| compound | theory | remark | result |
|---|---|---|---|
| O-transfer step from adsorbed RuO$_{4}$ to the Ru(10$\bar{1}$5) surface, RuO$_{4}$* → RuO$_{3}$* + O* | harmonic transition-state theory on r²SCAN+rVV10//rev-vdW-DF2 | the same calculation in rev-vdW-DF2 missed its lab check on barriers; it probably has a faster way to split | log10 of the forward rate constant in s⁻¹ (200 °C) 11.9; log10 of the forward rate constant in s⁻¹ (300 °C) 12.0; log10 of the forward rate constant in s⁻¹ (400 °C) 12.2; log10 of the backward rate constant in s⁻¹ (300 °C, per site at unit coverages) 3.3; log10 of the reaction probability per collision from the gas (300 °C) 0.0 |
| the reaction Ir(C2H5)(CO)3* + H* → Ir(CO)3* + C2H6* on Ir(111) | harmonic transition-state theory on RPBE//rev-vdW-DF2 | a ligand is bound by another atom than usual; the barrier may be far too high, as the path may not begin at the reactant's lowest pose; only an estimate, as no saddle converged | log10 of the forward rate constant in s⁻¹ (200 °C, per site at unit coverages) 3.8; log10 of the forward rate constant in s⁻¹ (300 °C, per site at unit coverages) 5.6; log10 of the forward rate constant in s⁻¹ (400 °C, per site at unit coverages) 6.8 |
| SiIN(C(CH$_{3}$)(NCH$_{3}$))(CH$_{3}$)* → SiN(C(CH$_{3}$)(NCH$_{3}$))(CH$_{3}$)* + I* on the Si-terminated NiSi$_{2}$(111) surface | harmonic transition-state theory on rev-vdW-DF2 | this method missed its lab check on barriers | log10 of the forward rate constant in s⁻¹ (200 °C) 9.9; log10 of the forward rate constant in s⁻¹ (300 °C) 10.4; log10 of the forward rate constant in s⁻¹ (400 °C) 10.7; log10 of the backward rate constant in s⁻¹ (300 °C, per site at unit coverages) 9.7 |
| H-transfer step from adsorbed CH$_{3}$N(CH$_{3}$)CH$_{2}$C(CH$_{2}$)O to the Cu(111) surface, CH$_{3}$N(CH$_{3}$)CH$_{2}$C(CH$_{2}$)O* → CH$_{3}$N(CH$_{3}$)CHC(CH$_{2}$)O* + H* | harmonic transition-state theory on rev-vdW-DF2 | this method missed its lab check on barriers | log10 of the forward rate constant in s⁻¹ (200 °C) 6.5; log10 of the forward rate constant in s⁻¹ (300 °C) 7.9; log10 of the forward rate constant in s⁻¹ (400 °C) 8.9; log10 of the backward rate constant in s⁻¹ (300 °C, per site at unit coverages) 9.4 |